Computed values

C$_9$H$_{17}$NO$_3$ in P2$_1$
functional: r2SCAN+rVV10
average QTAIM atomic volume of C: 7.8 Å^3
average QTAIM atomic volume of H: 6.1 Å^3
average QTAIM atomic volume of O: 16.8 Å^3
average QTAIM atomic volume of N: 12.7 Å^3

La$_2$Pd$_4$Ge$_3$As in P4mm
functional: DFT-r2SCAN
average QTAIM atomic volume of La: 21.7 Å^3
average QTAIM atomic volume of Pd: 19.2 Å^3
average QTAIM atomic volume of Ge: 18.1 Å^3
average QTAIM atomic volume of As: 20.6 Å^3

Fe$_3$Al$_5$O$_{12}$ in C2/m
functional: r2SCAN+U
average QTAIM atomic volume of Fe: 9.3 Å^3
average QTAIM atomic volume of Al: 3.2 Å^3
average QTAIM atomic volume of O: 12.8 Å^3

ZrRhAg$_2$ in I4/mmm
functional: DFT-r2SCAN
average QTAIM atomic volume of Zr: 13.4 Å^3
average QTAIM atomic volume of Rh: 19.6 Å^3
average QTAIM atomic volume of Ag: 17.4 Å^3

Rb$_3$Sc$_3$PaTe$_8$ in R$\bar{3}$m
functional: r2SCAN+rVV10
average QTAIM atomic volume of Rb: 30.0 Å^3
average QTAIM atomic volume of Sc: 12.0 Å^3
average QTAIM atomic volume of Pa: 23.2 Å^3
average QTAIM atomic volume of Te: 47.8 Å^3

Ag$_3$Sn$_3$Se$_8$ in R$\bar{3}$m
functional: r2SCAN+rVV10
average QTAIM atomic volume of Ag: 21.7 Å^3
average QTAIM atomic volume of Sn: 17.4 Å^3
average QTAIM atomic volume of Se: 29.7 Å^3

CaMnTi2O6 in P42mc
functional: r2SCAN+U
average QTAIM atomic volume of Ca: 11.0 Å^3
average QTAIM atomic volume of Mn: 10.2 Å^3
average QTAIM atomic volume of Ti: 6.8 Å^3
average QTAIM atomic volume of O: 12.2 Å^3

Y2NiRh2 in Immm
functional: DFT-r2SCAN
average QTAIM atomic volume of Y: 15.3 Å^3
average QTAIM atomic volume of Ni: 17.4 Å^3
average QTAIM atomic volume of Rh: 23.2 Å^3